Simulation summary

NiCuTe in P4/nmm, (001) surface, 5.8 Å film by r²SCAN => average distance from each atom to its closest neighbor 2.523 angstrom, film thickness measured between the outermost atomic centers 3.423 angstrom, closest atom–atom distance 2.456 angstrom
HfAgZn, (10-10)-oriented slab, thickness t ≈ 13 Å (ordered-cell indices), Cu substitution at the outermost Ag sites by PBEsol => average distance from each atom to its closest neighbor 2.714 angstrom, thickness excluding van der Waals radii 11.36 angstrom, distance from a substituted site to the nearest host atom in the film 2.667 angstrom
(10-10)-oriented Cs3ClBr2 surface in P-3m1, film 4.3 angstroms in thickness by HSE06 => average distance from each atom to its closest neighbor 3.332 angstrom, film thickness measured between the outermost atomic centers 3.520 angstrom, closest atom–atom distance 3.273 angstrom
GaAl4As5 in I-4m2, (100) surface, 8.0 Å film by HSE06 => average distance from each atom to its closest neighbor 2.434 angstrom, film thickness measured between the outermost atomic centers 6.548 angstrom, closest atom–atom distance 2.422 angstrom
NiIn2 in Fddd, (010) surface, 9.4 Å film by r²SCAN => average distance from each atom to its closest neighbor 2.589 angstrom, film thickness measured between the outermost atomic centers 8.619 angstrom, closest atom–atom distance 2.534 angstrom
(1 1 0)-oriented Au5Cu4Ge surface in P4/mmm, film 6.6 angstroms in thickness by r²SCAN => average distance from each atom to its closest neighbor 2.644 angstrom, film thickness measured between the outermost atomic centers 4.622 angstrom, closest atom–atom distance 2.585 angstrom
(1 0 0)-oriented FeNi4Al surface in C2/m, film 15.2 angstroms in thickness by PBEsol => average distance from each atom to its closest neighbor 2.432 angstrom, film thickness measured between the outermost atomic centers 13.75 angstrom, closest atom–atom distance 2.380 angstrom
(10-11)-oriented Y4RuIr2 surface in R-3m, film 8.1 angstroms in thickness by r²SCAN => average distance from each atom to its closest neighbor 2.766 angstrom, film thickness measured between the outermost atomic centers 7.119 angstrom, closest atom–atom distance 2.668 angstrom
SrMgLaIn, (110)-oriented slab, about 14 Å thick, with lead in place of the outermost indium by PBEsol => average distance from each atom to its closest neighbor 3.330 angstrom, thickness excluding van der Waals radii 11.64 angstrom, distance from a substituted site to the nearest host atom in the film 3.200 angstrom
YClBr2 in C2/m, two-dimensional crystal, 3 layers thick by r2SCAN+D3(BJ) => average distance from each atom to its closest neighbor 2.719 angstrom, thickness excluding van der Waals radii 15.85 angstrom, mean interlayer d-spacing 6.328 angstrom
(1 1 0)-oriented TiTa2Ru4Al surface in P4/mmm, film 8.7 angstroms in thickness by r²SCAN => average distance from each atom to its closest neighbor 2.595 angstrom, film thickness measured between the outermost atomic centers 6.837 angstrom, closest atom–atom distance 2.523 angstrom
(0 0 1)-oriented RuAl3 surface in P42/mnm, film 9.8 angstroms in thickness by r²SCAN => average distance from each atom to its closest neighbor 2.425 angstrom, film thickness measured between the outermost atomic centers 9.162 angstrom, closest atom–atom distance 2.407 angstrom